When rhombohedral Sr$_{3}$Al$_{2}$O$_{6}$ (space group R$\bar{3}$) is calculated with HSE06, the calculated least direct gap is 4.93 eV and the calculated band gap with spin-orbit coupling is 4.91 eV. Experimentally, Sr3Al2O6 (Pa-3) has a band gap of 6.3 eV.